Ir2SnTe (P-6m2), (10-11) slab / r2SCAN / surface energy: 0.94 J/m2